Calculated properties

DFT (PBEsol) run on PtRbCsC₂ [No. 156] finished: electron effective mass m* = 0.32 mₑ